Simulation summary

| Crystal | Case | Theory | Maximum Cl-Mo-Cl angle [deg] |
|---|---|---|---|
| gaseous MoEtCl4⁻ | triplet, anion of: tetrachloro(ethyl)molybdenum | ωB97X-D3(BJ) | 174 |